Compound	Theory	Remark	Result
a single Zr adatom at a close-packed step of Ag(100)	transition-state theory on RPBE with r²SCAN+rVV10's prefactor	the same calculation in r2SCAN+rVV10 missed its lab check on barriers; the adatom is metastable, as it's lower once it enters or rearranges the surface; functionals disagree on its spin	hop frequency per pathway along the bottom of the step at 25 °C 6.6e+06 s⁻¹; hop frequency per pathway along the bottom of the step at 100 °C 8.5e+07 s⁻¹; hop frequency per pathway along the bottom of the step at 250 °C 1.6e+09 s⁻¹; hop frequency per pathway along the bottom of the step at 400 °C 8e+09 s⁻¹
single Hf adatom at a close-packed step of fcc Co(100)	transition-state theory on r²SCAN+rVV10 with RPBE's prefactor	this method missed its lab check on barriers; the adatom is metastable, as it's lower once it enters or rearranges the surface	hop frequency per pathway along the bottom of the step at 25 °C 1.6e+09 s⁻¹; hop frequency per pathway along the bottom of the step at 100 °C 6.1e+09 s⁻¹; hop frequency per pathway along the bottom of the step at 250 °C 2.8e+10 s⁻¹
single W adatom at a close-packed step on the Pd(100) surface	transition-state theory on r²SCAN+rVV10 with PBEsol's prefactor	this method missed its lab check on barriers; the adatom is metastable, as it's lower once it enters or rearranges the surface; the slab's magnetism may be an artefact	hop frequency per pathway along the bottom of the step at 25 °C 3.1e-08 s⁻¹; hop frequency per pathway along the bottom of the step at 100 °C 0.00033 s⁻¹; hop frequency per pathway along the bottom of the step at 250 °C 13 s⁻¹; hop frequency per pathway along the bottom of the step at 400 °C 4700 s⁻¹
a single Al adatom at a B step (with a triangular microfacet) of Ir(111)	transition-state theory on PBEsol with r²SCAN+rVV10's prefactor	the same calculation in r2SCAN+rVV10 missed its lab check on barriers	hop frequency per pathway along the bottom of the step at 25 °C 1.6e+07 s⁻¹; hop frequency per pathway along the bottom of the step at 100 °C 1.8e+08 s⁻¹; hop frequency per pathway along the bottom of the step at 250 °C 2.9e+09 s⁻¹; hop frequency per pathway along the bottom of the step at 400 °C 1.3e+10 s⁻¹
one Bi adatom at the triangular-microfaceted B step of the Au(111) surface	transition-state theory on r²SCAN+rVV10	this method missed its lab check on barriers	hop frequency per pathway along the bottom of the step at 25 °C 23000 s⁻¹; hop frequency per pathway along the bottom of the step at 100 °C 800000 s⁻¹; hop frequency per pathway along the bottom of the step at 250 °C 4.6e+07 s⁻¹; hop frequency per pathway along the bottom of the step at 400 °C 4.3e+08 s⁻¹
one Co adatom at the triangular-microfaceted B step of the Ru(0001) surface	transition-state theory on r²SCAN+rVV10 with PBEsol's prefactor	this method missed its lab check on barriers; the program warned about an electronic state; the slab's magnetism may be an artefact	hop frequency per pathway along the bottom of the step at 25 °C 3000 s⁻¹; hop frequency per pathway along the bottom of the step at 100 °C 180000 s⁻¹; hop frequency per pathway along the bottom of the step at 250 °C 1.9e+07 s⁻¹; hop frequency per pathway along the bottom of the step at 400 °C 2.5e+08 s⁻¹